PET-OMAD-S (machine-learned potential) predicts that Cd4SSeTe2 (Pm) (-2.4% biaxial strain in the (001) plane) has a strain energy E_s of 7.040 meV per atom and a mean in-plane stress σ_∥ (positive = tensile) of -1.544 GPa.
PET-MAD-S 1.6 (machine-learned potential) gives Ni₄WNb₃Si₄ (Pm, monoclinic) ((001) biaxial strain, ε_∥ = -2.4%, ε_⊥ = 0) a strain energy E_s of 23.89 meV per atom and a mean in-plane stress σ_∥ (positive = tensile) of -12.94 GPa.
DFT (PBE) predicts that wurtzite GaN (under biaxial strain of +0.8% in the (101̄0) plane) has a strain energy E_s of 1.602 meV per atom and a mean in-plane stress σ_∥ (positive = tensile) of 2.820 GPa.
PET-OMat-S+D3(BJ) (machine-learned potential) gives PtHfSi (Pnma, orthorhombic) (under biaxial strain of +1% in the (001) plane) a strain energy E_s of 3.596 meV per atom and a mean in-plane stress σ_∥ (positive = tensile) of 3.580 GPa.
PET-MAD-S 1.6 (machine-learned potential) predicts that Cs₂SiCl₂F₄ (I4/mmm, tetragonal) ((110) biaxial strain, ε_∥ = +1%, ε_⊥ = 0) has a strain energy E_s of 0.310 meV per atom and a mean in-plane stress σ_∥ (positive = tensile) of 0.224 GPa.
PET-OMAD-S (machine-learned potential) gives hcp Cd (P63/mmc) (-4.5% biaxial strain in the (0001) plane) a strain energy E_s of 36.44 meV per atom and a mean in-plane stress σ_∥ (positive = tensile) of -7.468 GPa.
MEAM (force field) predicts that CoCu (P63/mmc) (+0.5% biaxial strain in the (0001) plane) has a strain energy E_s of 0.545 meV per atom and a mean in-plane stress σ_∥ (positive = tensile) of 1.469 GPa.
r2SCAN meta-GGA predicts that NbHf₃O₈ (P4̄m2, tetragonal) (under biaxial strain of +1% in the (001) plane) (remark: doubtful: it includes the strain energy of another functional's geometry) has a strain energy E_s of 9.992 meV per atom.
rigid-ion Morse (force field) gives Ni₅CoO₆ (P3̄m1, trigonal) ((0001) biaxial strain, ε_∥ = +2.4%, ε_⊥ = 0) a strain energy E_s of 13.97 meV per atom and a mean in-plane stress σ_∥ (positive = tensile) of 9.502 GPa.
DFT-LDA predicts that rock-salt SnSe (Fm3̄m, cubic) (ε_[001] = -0.75%, uniaxial) has a strain energy E_s of 0.735 meV per atom and a uniaxial stress σ (positive in tension) of -1.213 GPa.
DFT (PBE) gives CuPt-ordered AlGaAs₂ (uniaxial strain ∥ [0001]: +3%, transverse dimensions constant) a strain energy E_s of 8.400 meV per atom and a uniaxial stress σ (positive in tension) of 3.710 GPa.
GFN1-xTB (tight binding) predicts that In₅P₃As₂ (Cm, monoclinic) (uniaxial strain ∥ [001]: -1.5%, transverse dimensions constant) has a strain energy E_s of 1.867 meV per atom and a uniaxial stress σ (positive in tension) of -1.482 GPa.